DFT results

ordered BeSe$_{0.5}$S$_{0.5}$ (space group No. 115) | r2SCAN meta-GGA | distance to the next valence band 0.00 eV
LaY$_{4}$Mg (space group No. 123) | r2SCAN meta-GGA | formation energy -0.02 eV/atom
CaLa2HfO6 (space group P21/c) | r2SCAN shifted to the HSE06 gap | refractive index at 589 nm (nearly perpendicular to the ab plane) 1.98 | refractive index at 589 nm (along b) 2.01 | refractive index at 589 nm (at 10° from a) 2.02
ZrRuRhGa (space group No. 216) | r2SCAN meta-GGA | nearest neighbours (Ru–Ga) 2.71 Å | nearest neighbours (Zr–Rh) 2.71 Å | nearest neighbours (Zr–Ru) 2.71 Å
C7H6Cl2N2O (space group P21/c) | r2SCAN+rVV10 | hole mass (at 8° from c) 6.0 m_e | hole mass (along b) 9.6 m_e | hole mass (at 8° from the normal to the bc plane) 21 m_e
Hf$_{2}$MoSb (space group No. 123) | r2SCAN meta-GGA | reflectance (450 nm) 51 % | reflectance (550 nm) 51 % | reflectance (633 nm) 50 % | reflectance (650 nm) 50 %
PdCu6Sn (space group P-6m2) | r2SCAN meta-GGA | colour CIELAB (L*) 87 | colour CIELAB (a*) 0.00 | colour CIELAB (b*) 8 | colour CIELAB (C*) 9
Hf$_{2}$ZrCo (space group No. 123) | r2SCAN meta-GGA | mean Bader basin volume (Hf) 19.0 Å³ | mean Bader basin volume (Zr) 20.1 Å³ | mean Bader basin volume (Co) 18.7 Å³